the aqueous oxidation of the Ge-H bond of GeH2(SiH3)-H (a cluster model of SiGe) by ClO⁻, 3 further explicit waters, etchant at 1 mol/L, one-step oxidation
functional: ωB97M-V/SMD//B3LYP-D4
remark: this method missed its lab check; B3LYP-D4 and ωB97M-V disagree, so the saddle may be misplaced; only the oxidant's O transfer was searched, and its Cl transfer may be much faster; ωB97M-V's barriers for Ge and SiGe are far above those from measured etch rates
gas-phase electronic component of the free-energy barrier at 25 °C: 66.4 kJ/mol
ΔΔG‡_solv (continuum model, 25 °C): 12.9 kJ/mol
ZPE contribution to ΔG‡ at 25 °C: 1.2 kJ/mol
thermal enthalpy contribution to ΔG‡ at 25 °C: -1.3 kJ/mol
entropic contribution (−TΔS‡) to the Gibbs free energy of activation at 25 °C: 53.9 kJ/mol